Q: What does DFT (LDA) give for Cu3AuAg2Zn8 (Pm) (at 10 GPa) (remark: doubtful: the cell's symmetry or starting geometry may have kept it from a lower structure)?
A: The density of states within about 0.4 eV of the Fermi level is 0.219 states/eV per atom.

Task: estimate the r2SCAN+D3(BJ) result for BrHOSr (P6_3mc, no. 186) (in the unit cell of SrHOCl).
Answer: mean electron effective mass 0.36 m_e

Task: estimate the DFT (PBEsol) result for O4SrV2 (Cmcm, no. 63).
Answer: net magnetic moment 0.5 μB/atom

Task: estimate the DFT (PBEsol) result for BiO6Sr2Ta (C2/m, no. 12) (remark: without LO-TO splitting).
Answer: highest zone-center phonon frequency 755 cm-1

Task: estimate the DFT (PBEsol) result for AgCuCoSn (Pmmm) (+1.5% shear strain between [010] and [100]).
Answer: lowest optical phonon at the zone centre (negative if imaginary) 77.86 cm⁻¹

Task: estimate the DFT (LDA) result for ordered TlBr0.8I0.2 (C2/m, no. 12) (remark: doubtful: it includes the strain energy of another functional's geometry).
Answer: formation energy -0.9 eV/atom

Task: estimate the r2SCAN+D3(BJ) result for SSe9Sn3Zr2 (P3m1, no. 156) (uniaxial strain ∥ [11-20]: +3%).
Answer: energy relative to the unstrained cell 7.071 meV/atom and uniaxial stress, positive in tension 2.897 GPa

Q: What does DFT (LDA) give for HgSSeZn (P3m1, no. 156)?
A: The volume is 23 Å³/atom.

Q: What does DFT (r2SCAN) give for CoH6Rb3 (Fm-3m, no. 225) ((111)-plane biaxial strain: +1.2%)?
A: The volume is 16 Å³/atom.

Q: What does HSEsol give for HfSc2Zn3 (P4/mmm)?
A: The computed band gap is 0.0 eV.

Task: estimate the rVV10 result for C3H6N6O5 (P2_1/c, no. 14) (external pressure of 1.5 GPa).
Answer: computed smallest direct gap 1.752 eV

Q: What does DFT (r2SCAN) give for Ca2Ni11PdV2 (I4/mmm, no. 139) (external pressure of 4 GPa)?
A: The volume is 12 Å³/atom.

Task: estimate the DFT (r2SCAN) result for NbW (Amm2, no. 38) (+1.6% [001] uniaxial strain, lateral dimensions fixed).
Answer: computed band gap 0.0 eV

Task: estimate the rev-vdW-DF2 result for As7O12Sb (P1, no. 1) (remark: doubtful).
Answer: hole mass (harmonic mean over directions) 2.024 m_e

Task: estimate the hybrid DFT (HSE06) result for Se10V4Zr (P-3m1, no. 164).
Answer: net magnetic moment 0.3 μB/atom

Q: What does DFT (PBEsol) give for PdSc2Ti (P4/mmm, no. 123) (remark: without LO-TO splitting)?
A: The highest zone-center phonon frequency is 241 cm-1.

Task: estimate the PET-OMat-S (machine-learned potential) result for Co2RhSc3 (I4/mmm, no. 139) (ordering with I4/mmm symmetry, 67% of pairs unlike).
Answer: transverse speed of sound in a polycrystal 2.961 km/s and elastic Debye temperature 392.5 K

Q: What does hybrid DFT (HSE06) give for Zr4Ni5Au3Sn4 (P-43m) (remark: doubtful)?
A: The density of states within about 0.4 eV of the Fermi level is 0.257 states/eV per atom.

Q: What does HSEsol+SOC give for Ba3C (Cmme) (on the lattice of Ba3O)?
A: The density of states within about 0.2 eV of the Fermi level is 0.908 states/eV per atom.

Q: What does PET-OMat-S (machine-learned potential) give for GaMnNiPt (F-43m, no. 216) (external pressure of 8 GPa)?
A: The volume is 13 Å³/atom.

Task: estimate the DFT (r2SCAN) result for AgFRaS (P4/nmm, no. 129) (uniaxial strain ∥ [001]: +3%).
Answer: hole mass (harmonic mean over directions) 0.826 m_e, energy relative to the unstrained cell 2.322 meV/atom and uniaxial stress, positive in tension 1.236 GPa

Task: estimate the PBEsol+SOC result for C8H5NiS5 (P21) (at 3 GPa).
Answer: largest spin moment on one atom 0.322 μB and largest orbital moment on one atom, in size 0.020 μB

Q: What does WC give for HfO8Ta2Ti (P2/m, no. 10)?
A: The net magnetic moment is 0.1 μB/atom.

Q: What does DFT (PBEsol) give for Ni3Se4V (P-42m, no. 111)?
A: The computed band gap is 0.0 eV.

Task: estimate the MACE-MPA-0 (machine-learned potential) result for ordered Sn0.25Si0.75O2 (Immm, no. 71) (uniaxial strain ∥ [100]: -1.5%).
Answer: volume 9 Å³/atom

Task: estimate the DD-r2SCANH result for AgLuS2 (I4_1md, no. 109) (external pressure of 1.5 GPa).
Answer: computed band gap 2.2 eV

Task: estimate the optB86b-vdW result for AlMn3Ta2 (P4/mmm, no. 123) (-3.6% (110) biaxial strain, out-of-plane dimension fixed).
Answer: net magnetic moment 0.2 μB/atom

Task: estimate the DFT (PBEsol) result for Hf5Zn3 (P4/mmm, no. 123) ((001)-plane biaxial strain: -1%) (remark: doubtful).
Answer: energy relative to the unstrained cell 1.218 meV/atom

Q: What does DFT (r2SCAN) give for Zr2AgAuHg4 (Amm2)?
A: The formation energy is -0.2 eV/atom.

Task: estimate the PET-OMat-S (machine-learned potential) result for Ag2HgS2SiTe2 (Aem2, no. 39).
Answer: formation energy -0.2 eV/atom

Q: What does DD-r2SCANH give for RbYIn2I6 (R3)?
A: The computed band gap is 4.1 eV.

Task: estimate the DFT (PBEsol) result for AgLi2Sb (Amm2, no. 38).
Answer: density of states within about 0.2 eV of the Fermi level 0.350 states/eV per atom and mean Fermi velocity 3.700 10⁵ m/s